* In4GaSb2As3 in Cm, +1% biaxial strain in the (100) plane: GAM strain-induced change in total energy 1.513 meV/atom, mean biaxial stress (tension positive) 0.794 GPa
* NaBaHgBi in F-43m, +0.5% biaxial strain in the (111) plane: DFT (PBEsol) average electron effective mass 0.15 m_0
* Mn4GeC2As in P-6m2: PBEsol+DMFT largest long-lived d-shell local moment in the paramagnetic state 1.525 μ_B, largest unscreened (instantaneous) d-shell local moment 2.386 μ_B, quasiparticle mass renormalization 3.673
* Ba2HfOS3 in Immm, +0.5% biaxial strain in the (001) plane: HSE06 hybrid DFT computed E_gap 2.64 eV